Simulation summary

[r2SCAN] Ta10VMo (space group C2/m): DOS within ~0.4 eV of EF = 1.206 states/eV per atom
[PBEsol] CoNiCu4 (space group P4/mmm): DOS within ~0.4 eV of EF = 0.839 states/eV per atom, spin polarisation near the Fermi level = -31.51 %, highest zone-center phonon frequency of the computed cell = 280.4 cm-1, maximum spin magnetic moment on a single atom = 1.624 μB
[HSE06] ordered Zr0.5Ti2.5WZn2 (space group I4/mmm): DOS within ~0.4 eV of EF = 0.635 states/eV per atom
[PBEsol] In6NPSb4 (space group Pmm2): DOS within ~0.4 eV of EF = 0.132 states/eV per atom, arithmetic mean of the Voigt and Reuss shear moduli = 21.97 GPa, aggregate Young's modulus Y (VRH) = 57.77 GPa, Hill-averaged Poisson ratio = 0.315, polycrystalline longitudinal sound velocity = 3.731 km s⁻¹, speed of sound (shear waves, polycrystal) = 1.940 km s⁻¹
[PBEsol] La6Sb3Se2S (space group C2/m), -1.5% [010] uniaxial strain: DOS within ~0.4 eV of EF = 0.450 states/eV per atom, total energy per atom referenced to zero strain = 3.661 meV atom⁻¹, uniaxial stress (tension positive) = -2.686 GPa
[optPBE-vdW] ordered ScAgAl0.75Ga0.25 (space group Imm2): DOS within ~0.4 eV of EF = 0.705 states/eV per atom
[AM05] Rh6CuNiAl4 (space group I4/mmm): DOS within ~0.4 eV of EF = 0.741 states/eV per atom, spin polarisation near the Fermi level = -27.92 %, maximum spin magnetic moment on a single atom = 0.865 μB
[optB88-vdW] Pt3SSe5 (space group R3): DOS within ~0.4 eV of EF = 0.226 states/eV per atom
[r2SCAN] Pb7Ge9 (space group P3m1): DOS within ~0.4 eV of EF = 0.244 states/eV per atom
[r2SCAN+rVV10] Ti5MoAl2C4 (space group P-3m1): DOS within ~0.4 eV of EF = 0.329 states/eV per atom
[r2SCAN] Ba2MgCdPt4In2 (space group C222): DOS within ~0.4 eV of EF = 0.461 states/eV per atom, arithmetic mean of the Voigt and Reuss shear moduli = 22.26 GPa, aggregate Young's modulus Y (VRH) = 61.08 GPa, highest zone-center phonon frequency of the computed cell = 245.2 cm-1, formation energy referenced to the I-4m2 phases of BaMgPt2In and BaCdPt2In = -2.772 meV atom⁻¹, Hill-averaged Poisson ratio = 0.372
[PBEsol+SOC] Pd6FeCoAg4 (space group I4/mmm) (remark: not the ground state): DOS within ~0.4 eV of EF = 0.704 states/eV per atom, maximum spin magnetic moment on a single atom = 3.118 μB, highest atom-resolved orbital moment mL in absolute value = 0.129 μB
[r2SCAN+rVV10] V3CoIr2 (space group C2/m): DOS within ~0.4 eV of EF = 1.062 states/eV per atom
[vdW-DF3-opt1] Y6P3Te2S (space group C2/m): DOS within ~0.4 eV of EF = 0.343 states/eV per atom, formation energy referenced to the R-3m phases of Y2PTe and Y2PS = 30.93 meV atom⁻¹
[BLYP] Zr3Nb2MoN6 (space group P3m1): DOS within ~0.4 eV of EF = 0.413 states/eV per atom
[PBEsol] Nb4TaW (space group P2/m): DOS within ~0.4 eV of EF = 1.161 states/eV per atom, highest zone-center phonon frequency of the computed cell = 223.5 cm-1, formation energy referenced to the I4/mmm phases of Nb2W and Nb2Ta = 6.001 meV atom⁻¹